DFT results

Calculations on the point defect Crᵢ in CuAu-ordered AlGaAs₂ (ordered alloy) with HSE06 hybrid DFT (remark: this charge state isn't settled) yield a distance from the Cr atom to its nearest neighbour, As (charge +1) of 2.54 Å.

Calculations on Cr on Al's site in zinc-blende AlAs [F-43m] with r2SCAN meta-GGA yield a distance from the Cr atom to its nearest neighbour, As (charge +1) of 2.44 Å, a displacement of the Cr atom from the lattice site (charge +1) of 0.07 Å, a distance from the Cr atom to its nearest neighbour, As (charge 0) of 2.46 Å, a displacement of the Cr atom from the lattice site (charge 0) of 0.06 Å, a distance from the Cr atom to its nearest neighbour, As (charge -1) of 2.48 Å and a displacement of the Cr atom from the lattice site (charge -1) of 0.01 Å.